Computed values

| crystal | space group | case | measured | theory | computed band gap [eV] |
|---|---|---|---|---|---|
| orthorhombic germanium(II) sulfide | Pnma | - | band gap 1.8 eV (orthorhombic) | LDA (VWN) | 1.02 |
| Cs3KAu2AsP | Pm | +2% biaxial strain in the (001) plane, other dimensions held | - | DD-r2SCANH | 1.86 |